Computed values

α-quartz SiO2(0001) with 9.7 F per nm², after adsorbing 4.2 HF per nm², 1.44 nm² cell by HSE06//r2SCAN+rVV10 (remark: a rebuilt layer, which a real surface needn't reach) -> E_HOMO of the slab's top half (vs. vacuum level) -10.48 eV, CBM of the slab's upper half vs. vacuum -1.96 eV
hydroxylated m-ZrO₂(001) (7.5 bridging OH nm⁻²) after exchange of 0.9 OH nm⁻² for Cl, 1.07 nm² surface cell by HSE06//r2SCAN+rVV10 -> E_HOMO of the slab's top half (vs. vacuum level) -7.81 eV, CBM of the slab's upper half vs. vacuum -2.66 eV
Br-covered Si(111) at 1.3 Br atoms/nm², starting from the clean (2×2) reconstruction with adatoms and rest atoms, 1.53 nm² surface cell by HSE06//r2SCAN+rVV10 (remark: r2SCAN+rVV10 missed its lab check on level shifts) -> E_HOMO of the slab's top half (vs. vacuum level) -4.95 eV, CBM of the slab's upper half vs. vacuum -4.43 eV
surface formed by adsorbing HBr on bare GaN(101̄0) at an areal density of 4.1 nm⁻², 0.99 nm² surface cell by r2SCAN+rVV10 -> E_HOMO of the slab's top half (vs. vacuum level) -7.10 eV, CBM of the slab's upper half vs. vacuum -3.98 eV
initially adsorbate-free hexagonal La₂O₃(0001) bearing 1.7 adsorbed HBr per nm², 1.20 nm² surface cell by HSE06//r2SCAN+rVV10 -> E_HOMO of the slab's top half (vs. vacuum level) -6.79 eV, CBM of the slab's upper half vs. vacuum -1.75 eV
initially bare tetragonal SrTiO3(001), SrO-ended, after adsorbing 14.9 HCl per nm², 1.21 nm² cell by HSE06//r2SCAN+rVV10 (remark: a lower structure may exist; a rebuilt layer, which a real surface needn't reach) -> E_HOMO of the slab's top half (vs. vacuum level) -8.17 eV, CBM of the slab's upper half vs. vacuum -4.83 eV